Simulation summary

- a-SiO$_{2}$ functionalized with OH at 4.1 groups/nm², N atom (in C6H14NSi; bonded to 2 C and Si; accepting an H bond from O) of the adsorbed product of the step O-H* + SiMe3(NC4H8) → O-SiMe2(NC4H8)* + CH4, 0.69 nm⁻² coverage: r²SCAN+rVV10 (remark: one small patch, and a learned potential made the glass; the surface is metastable, as it has a lower form; the product may have lower forms) shortest N–C bond length 1.49 Å, longest N–C bond 1.50 Å, N-Si bond distance 1.76 Å, H···A contact length of the accepted hydrogen bond (D = O) 1.60 Å, height above the topmost non-hydrogen atom of the adsorbate-free surface 0.3 Å